DFT results

- hydroxylated (001) surface of anatase TiO2 with 4.7 terminal OH groups per nm², O atom (in C6H18N3O3Ti; bonded to H and O; donating an H bond to O) of the adsorbed product of the step O-Ti(NMe2)3* + O3 → O-Ti(NMe2)2(NMeCH2-OOOH)* (earlier: Ti(NMe2)4 binds at O-H and loses NMe2 as HNMe2), coverage 0.78 per nm²: r²SCAN ΔSCF on r²SCAN+rVV10 geometries (remark: its lab check passed, but had no case like this; the real surface's full reconstruction is left out; the product may have lower forms) initial-state part of the O 1s shift (relative to the substrate's own line) 1.72 eV
- (0001)-oriented hexagonal La2O3 with a hydroxylated surface carrying 10.0 OH sites per nm², surface O atom (bonded to 2 H and La; donating an H bond to O; 0.7 Å above the adsorbate-free surface's top heavy atom) beside reacted SiHCl3 (split into Cl2HSi (on O) and Cl (on La)), coverage 0.83 per nm²: r²SCAN ΔSCF on r²SCAN+rVV10 geometries (remark: its lab check passed, but had no case like this; one of several forms of this termination; the surface is metastable, as it has a lower form; the substrate's O line converged slowly; other products may be lower) initial-state part of the O 1s shift (relative to the substrate's own line) 1.91 eV